First-principles data

1. ZnSb$_2$O$_6$ in P4$_2$/mnm, carriers: electrons, level: amset-hse06, length: 40, thickness: 5, oxide: 1.5, gates: 1, supply: 1, off: -10: DEVSIM, from AMSET on HSE06's bands I$_{on}$ (n-type FET) 806 μA/μm